{"formula": "amorphous In-Ga-Zn-O (In:Ga:Zn = 4:1:1)", "case": "O atom (bonded to 3 In; 2.70 Å from the defect) at an O vacancy holding two H (charge 0; as two H on metals; the missing O was bonded to 3 In; nearest metals In at 2.1 Å, In at 2.2 Å, In at 2.2 Å, In at 3.0 Å and In at 3.4 Å)", "xc": "LAK on r²SCAN geometries", "remark": "such values missed their lab check; a learned potential made the glass", "nuclear quadrupole coupling constant C_Q of ¹⁷O [MHz]": 3.83}